Calculated properties

With DFT-r2SCAN, we obtain for Ca2Zn2Ga3 in C2/m an average volume per atom of 20 Å³ per atom.